First-principles data

Within DFT (PBEsol), CaCdZnO$_{3}$ (space group P3m1) ((0001) plane strained biaxially by -4.5%) is found to have an energy relative to the unstrained cell of 26.06 meV/atom and a mean in-plane stress, positive in tension of -6.323 GPa. Li$_{5}$PS$_{4}$Cl$_{2}$ (space group Amm2) ((001) plane strained biaxially by +0.5%) was studied in PET-OMAD-S (machine-learned potential), where its energy relative to the unstrained cell equals 0.177 meV/atom and its mean in-plane stress, positive in tension equals 0.317 GPa. Within DFT (LDA), BiSbTe$_{3}$ (space group R3m) (+4.5% shear deformation between [11$\bar{2}$0] and [1$\bar{1}$00]) is found to have an energy relative to the unstrained cell of 5.901 meV/atom and a shear stress of 1.320 GPa. ordered In$_{0.5}$Al$_{0.5}$N (space group Pmc2$_{1}$) ((001) plane strained biaxially by +1.6%) was studied in DFT (LDA), where its energy relative to the unstrained cell equals 6.726 meV/atom and its mean in-plane stress, positive in tension equals 5.272 GPa. ordered AlAs$_{0.5}$Sb$_{0.5}$ (space group P$\bar{4}$m2) (under uniaxial strain of -1% in the [110] direction) was studied in PBE+D3(BJ), where its energy relative to the unstrained cell equals 0.504 meV/atom and its uniaxial stress, positive in tension equals -0.604 GPa. ordered Mo$_{0.5}$W$_{0.5}$S$_{2}$ (space group C2/m) ((100) plane strained biaxially by +0.5%) was studied in MACE-MPA-0+D3(BJ) (machine-learned potential), where its energy relative to the unstrained cell equals 0.941 meV/atom and its mean in-plane stress, positive in tension equals 1.662 GPa. W$_{2}$MoO$_{9}$ (space group Cmmm) ((001) plane strained biaxially by +3.6%) was studied in SevenNet-l3i5 (machine-learned potential), where its energy relative to the unstrained cell equals 48.59 meV/atom and its mean in-plane stress, positive in tension equals 12.97 GPa. MgZnNF (space group P-6m2) (-1% biaxial strain in the (0001) plane) was studied in DFT (PBEsol), where its energy relative to the unstrained cell equals 2.298 meV/atom and its mean in-plane stress, positive in tension equals -2.894 GPa. Within DFT (PBE), ordered NiSi$_{0.75}$Ge$_{0.25}$ (space group Pm) ((010) plane strained biaxially by -1.2%) (remark: doubtful) is found to have an energy relative to the unstrained cell of 1.750 meV/atom. Within PET-OMAD-S (machine-learned potential), ordered Ga$_{0.5}$Al$_{0.5}$P (space group R3m) (ε = +3% along [1$\bar{1}$00], all other strain components zero) is found to have an energy relative to the unstrained cell of 8.123 meV/atom and a uniaxial stress, positive in tension of 4.215 GPa. Within DFT (PBEsol), alpha-CsSnI3 (space group Pm-3m) (+2% uniaxial strain along [001]) (remark: doubtful) is found to have an energy relative to the unstrained cell of 2.295 meV/atom. ZrPtS$_{2}$Se$_{2}$ (space group C2/m) ((100) plane strained biaxially by -1%) was studied in CHGNet 0.3.0+D3(BJ) (machine-learned potential), where its energy relative to the unstrained cell equals 0.887 meV/atom and its mean in-plane stress, positive in tension equals -0.769 GPa.